Within DFT (r2SCAN), Sc2In2P3F3 in C2 (+3% strain along the [010] axis, no transverse cell relaxation) is found to have an orientationally averaged effective hole mass (harmonic average) of 1.302 m₀, an elastic strain energy of 4.186 meV atom⁻¹ and a uniaxial stress (tension positive) of 2.474 GPa.
scheelite-type BaWO4 in I41/a (+6.75% shear strain between [001] and [110]) was studied in optB88-vdW (remark: doubtful), where its orientationally averaged effective hole mass (harmonic average) equals 3.166 m₀.
Within DFT (PBEsol), CsBi4Te6 (caesium bismuth telluride) in C2/m (+1% (100) biaxial strain) is found to have an orientationally averaged effective hole mass (harmonic average) of 0.134 m₀, an elastic strain energy of 1.497 meV atom⁻¹ and a mean in-plane stress (negative in compression) of 0.648 GPa.
Sn3Si3N8 in C2 (+0.5% uniaxial strain along [001]) was studied in DFT (r2SCAN) (remark: doubtful), where its orientationally averaged effective hole mass (harmonic average) equals 1.534 m₀.
Ge3Si3N8 in R3 (under uniaxial strain of -1.5% in the [0001] direction) was studied in GLLB-SC, where its orientationally averaged effective hole mass (harmonic average) equals 1.328 m₀.
Within DFT (r2SCAN), GdSiO in C2/m is found to have an orientationally averaged effective hole mass (harmonic average) of 0.855 m₀, an arithmetic mean of the Voigt and Reuss shear moduli of 67.15 GPa, a Hill Young's modulus EH of 167.1 GPa, a largest local magnetic moment (spin contribution) of 6.839 μ_B, a Poisson's ratio νH in the Hill approximation of 0.244 and a polycrystalline longitudinal elastic wave velocity vl of 5.633 km s⁻¹.
Li2CaMgCl6 in R3 was studied in DFT (PBEsol), where its orientationally averaged effective hole mass (harmonic average) equals 1.213 m₀.
SeO2Cl2 in Fdd2 (at 4 gigapascals) was studied in BLYP+D3(BJ) (remark: doubtful: it relaxed to a cell whose proportions differ from the given one's by over 8%), where its orientationally averaged effective hole mass (harmonic average) equals 2.122 m₀.